{"compound": "amorphous SiO2 with 4.1 OH per nm²", "system": "bis(ethylbenzene)molybdenum adsorbed on a full inhibitor layer of butylphosphonic acid (bound by BuPO3H2 + OH* → PC4H10O3* + H2O; 3.4 per nm²), less one molecule per cell,, 1.45 nm² cell, gas at 10 Pa", "method": "transition-state theory on rev-vdW-DF2//r2SCAN+rVV10", "remark": "not checked against measurements; a better pose may have been missed; one patch of a glass that a learned potential made; the slab has a lower form; with estimated vibrations", "log10 of the equilibrium fractional coverage by the intact molecule, ignoring reactions (250 °C)": -7.4}
{"compound": "non-crystalline Si3N4 with 4.3 surface NH2 and 4.3 surface NH per square nanometer", "system": "SiH2I2 adsorbed, A = 1.16 nm², P = 10 Pa", "method": "transition-state theory on ωB97M-V//r2SCAN+rVV10", "remark": "not checked against measurements; one patch of a glass that a learned potential made; the adsorbed molecule has a nearly broken bond; the slab has a lower form", "log10 of the equilibrium fractional coverage by the intact molecule, ignoring reactions (250 °C)": -3.9}